| Compound | Space group | Functional | net magnetization [μB per atom] |
|---|---|---|---|
| BaCr3O7 | Pmmn | r2SCAN meta-GGA | 0.55 |